{"formula": "Mg3Y3PdAuCu", "sg": "#143", "case": "neutral gold self-interstitial, 27-atom cell, from the pure elements", "xc": "PET-MAD-S 1.6 (machine-learned potential)", "defect formation enthalpy ΔHf [eV]": -0.18}
{"formula": "Zr2Ir2CoNiAl2", "sg": "#115", "case": "neutral cobalt vacancy, 32-atom cell, from the pure elements", "xc": "r2SCAN", "defect formation enthalpy ΔHf [eV]": 0.47}
{"formula": "Ti4Rh3", "sg": "#148", "case": "neutral carbon interstitial, 28-atom cell, Rh-rich", "xc": "r2SCAN-L", "remark": "doubtful: it includes the strain energy of another functional's geometry", "defect formation enthalpy ΔHf [eV]": -0.20}
{"formula": "BiSb5SeTe8", "sg": "P1", "case": "neutral Te vacancy (site 3 of 8), 30-atom cell, from the pure elements", "xc": "PET-OMat-S+D3(BJ) (machine-learned potential)", "defect formation enthalpy ΔHf [eV]": 1.85}
{"formula": "Nb3Mo3SnGe", "sg": "R3", "case": "neutral Ge-on-Sn antisite, 32-atom cell, from the pure elements", "xc": "r2SCAN+SOC", "remark": "doubtful: it includes the strain energy of another functional's geometry", "defect formation enthalpy ΔHf [eV]": -0.73}
{"formula": "ZrV4Ru5", "sg": "#123", "case": "neutral zirconium-on-ruthenium antisite defect (14-fold site), 40-atom cell, from the pure elements", "xc": "PBEsol", "defect formation enthalpy ΔHf [eV]": 0.63}
{"formula": "TeSO4", "sg": "Cc", "case": "neutral O vacancy (site 4 of 4), 24-atom cell, from the pure elements", "xc": "r2SCAN", "defect formation enthalpy ΔHf [eV]": 2.69}
{"formula": "TaSn3S2Se6", "sg": "#156", "case": "neutral tantalum vacancy, 48-atom cell, from the pure elements", "xc": "r2SCAN", "remark": "doubtful: it includes the strain energy of another functional's geometry", "defect formation enthalpy ΔHf [eV]": 2.73}